Crystal & Case & Method & Remark & Result \\
\hline
amorphous InGaZnO4 of low density (4.75 g/cm³) & O atom (bonded to 1 In, 1 Ga and 1 Zn; 2.48 Å from the defect) at an O vacancy holding two H (charge +2; as one H on metal and a hydroxyl; the missing O was bonded to 2 In, 1 Ga and 1 Zn; nearest metals Zn at 2.0 Å, Ga at 2.1 Å, In at 2.6 Å, In at 2.7 Å and Ga at 3.3 Å) & HSE06 on r2SCAN geometries & such values missed their lab check; a learned potential made the glass; the sign means little, as η is near 1 & quadrupole coupling C_Q of ¹⁷O 4.77 MHz \\
polar tetragonal (P4mm) BaTiO$_3$(001) slab between the (001) faces of two short-circuited silver electrodes & 17 cation planes thick, ending in BaO, fcc Ag strained to fit the film, abrupt single-domain model & LDA on r2SCAN+rVV10 geometries & the same calculation in HSE06 missed its lab check; sensitive to the k-mesh & electron barrier (interface that the polarization points away from) 1.04 eV; electron barrier (interface that the polarization points toward) 0.32 eV; hole barrier (interface that the polarization points away from) 0.72 eV; hole barrier (interface that the polarization points toward) 1.44 eV \\
gadolinium-doped wurtzite AlN (33.3% of cation sites) & (0001) film at +2% biaxial strain, one quasi-random Al32Gd16N48 cell, single domain & r2SCAN+rVV10 & this method missed its lab check & piezoelectric constant d33,f of a clamped film (along its normal) 9.70 pm/V \\
neutral V atom interacting with a neutral Ru atom in vacuum & lowest electronic state found, the interaction energy over the bare nuclei's repulsion & scalar-relativistic r2SCAN & not checked against measurements; r2SCAN's free V atom has a configuration that isn't the lowest in CCSD(T) & screening function (1.5 Å apart) 6.46e-05; screening function (1.6 Å apart) -0.000231; screening function (1.8 Å apart) -0.000462 \\